DFT (PBEsol) run on AgCu2AsTe4 in I-42m, +1.6% biaxial strain in the (001) plane finished: V/N = 27.5 A^3/atom
r2SCAN meta-GGA run on In3GaAlP5 in Cm, at 6 GPa finished: V/N = 21.9 A^3/atom
r2SCAN meta-GGA run on Ni3Cu2Ge in Cmmm finished: V/N = 11.2 A^3/atom
HSEsol run on MgAlSiN3 in P2_1 finished: V/N = 10.4 A^3/atom